Within DD-r²SCAN, the (V$_\text{Ga}$ + B$_\text{Ga}$) complex in wurtzite gallium(III) nitride (net spin 2 μB at charge +1 and 3 μB at charge 0) (remark: the same atoms are lower as another defect; may be a broken-symmetry spin state; the spin is unsure; such values missed their lab check) is found to have a Franck–Condon relaxation energy in charge state +1 after a vertical transition from charge state 0 of 0.60 eV, a Huang–Rhys factor in charge state +1, starting from the geometry of charge state 0 of 15, an effective phonon energy ħΩ in charge state +1, along the +1/0 configuration coordinate of 34 meV, a Franck–Condon relaxation energy in charge state 0 after a vertical transition from charge state +1 of 0.45 eV, a Huang–Rhys factor in charge state 0, starting from the geometry of charge state +1 of 11 and an effective phonon energy ħΩ in charge state 0, along the +1/0 configuration coordinate of 32 meV.